Computed values

r2SCAN on HSE06 geometries run on zinc-blende SiGe, Ni-on-Si substitution (Ni_Si), an ordered alloy, charge -1, spin 1/2, about Cs symmetry, nucleus: Ni with 4 Ge at 2.29 to 2.35 Å, part of the defect and with the most spin (remark: not checked against measurements; not the lowest state that a search found; not HSE06's ground state) finished: ⁶¹Ni quadrupole coupling constant = -33.8 MHz